Calculated properties

- orthorhombic dinickel silicide (Ni2Si) (Pnma), Ar_i migration, resting state: Ar_Si + kicked-out Si: r2SCAN+rVV10 on rescaled r2SCAN geometries (remark: not checked against measurements; the whole cell distorts with the interstitial, so it may depend much on the cell's size; the small cell strains the interstitial, raising its energy; the small cell strains the saddle, raising its energy; one hop wasn't confirmed by a DFT saddle, so a barrier may be higher; a lower path may have been missed; reaching this path from the most stable site may cost more) migration barrier for diffusion along [010] (without zero-point energy) 0.82 eV, migration barrier for diffusion along [010] (with zero-point energy from r2SCAN) 0.81 eV